Formula, Symmetry, Theory, Remark, Result
K₂SO₃ (dipotassium sulfite), No. 164, an optimally tuned hybrid (PBE-based), -, calculated Eg^dir − Eg (optimally tuned hybrid) 0.18 eV; optimally tuned αSR 40.1 %; spread of the Wannier function used for tuning 2.77 Å²
Sc3CdN, Pm-3m, DFT (r2SCAN), -, bulk modulus K 111 GPa
GeICl, P4mm, rev-vdW-DF2, -, net magnetization 0.00 μB per atom
RuCoP, No. 129, DFT (r2SCAN), -, V/N 12.6 Å³/atom
CuMnO(SO4), C2/c, a test of r2SCAN's magnetic order (no splitting calculated), -, mean altermagnetic spin-splitting energy calculated with the HSE06 hybrid functional 0.000 eV
Sc₂CaI₆, No. 149, r2SCAN+rVV10, -, V/N 36.5 Å³/atom
Co₂Y₂GeC, No. 71, DFT (r2SCAN), the magnetic order is undecided, max. atomic moment 0.53 Bohr magnetons; saturation magnetisation μ_0M_s 0.00 T; abs((N_↑ − N_↓)/(N_↑ + N_↓)) at EF 0.0 %; ferromagnetic stabilization energy relative to the lowest competing magnetic order -3 meV per magnetic atom
TlOCN, No. 46, DFT (r2SCAN), -, calculated density 5.77 g/cm³; energy above the convex hull of competing phases 89 meV/atom; crystal binding energy relative to isolated atoms 4.85 eV atom⁻¹
MgNaP, No. 194, hybrid DFT (HSE06), -, V/N 21.1 Å³/atom
LaThTeBr5, Pm, rev-vdW-DF2, -, formation enthalpy -1.78 eV atom⁻¹
LiTbCu2P2, P-3m1, DFT (r2SCAN), -, formation enthalpy -0.92 eV atom⁻¹
Rh₉Y₄Si₅, No. 166, DFT (r2SCAN), -, calculated density 8.06 g/cm³; energy above the convex hull of competing phases 27 meV/atom; crystal binding energy relative to isolated atoms 6.01 eV atom⁻¹; DOS at EF 0.43 per eV per atom